DFT results

r2SCAN gives grain boundary diffusion of Ga along the Σ7 (321)[-111] symmetric tilt boundary in fcc Au (remark: this method missed its lab check) an activation energy for migration of the Ga–vacancy pair on Au sites along [-111] of 0.44 eV, an activation energy for migration of the Ga–vacancy pair on Au sites along [1-45] of 0.44 eV, a migration energy of the Ga interstitial or interstitialcy along [-111] of 0.69 eV and a migration energy of the Ga interstitial or interstitialcy along [1-45] of 0.72 eV.